Within r²SCAN+rVV10, an N atom (in C4H12N2Sn; bonded to 2 C and Sn) of the adsorbed product of the step O-H* + O-Sn(NMe2)3* → (O)2Sn(NMe2)2* + HNMe2 (earlier: Sn(NMe2)4 binds at O-H and loses NMe2 as HNMe2) on amorphous SiO2 with 4.1 OH per nm² (coverage 0.69 per nm²) (remark: one small patch, and a learned potential made the glass; the surface is metastable, as it has a lower form; the product may have lower forms) is found to have a bonded N–C distance of 1.46 angstrom, a bonded N–Sn distance of 2.02 angstrom and a height above the topmost non-hydrogen atom of the adsorbate-free surface of 2.3 angstrom.
Within r²SCAN+rVV10, an N atom (bonded to 2 C and Al, and to Al of the surface) of intact adsorbed Al(NMe2)3 on non-crystalline Al2O3 carrying 7.2 OH per nm² of surface (coverage 0.90 × 10¹⁴ cm⁻²) (remark: one small patch, and a learned potential made the glass; the surface is metastable, as it has a lower form; at best metastable, as a reacted form is lower; a bond of the surface opens) is found to have a bonded N–C distance of 1.49 angstrom, a bonded N–Al distance of 2.01 angstrom, a bond length between adsorbate N and surface Al of 2.01 angstrom and a height above the topmost non-hydrogen atom of the adsorbate-free surface of 0.2 angstrom.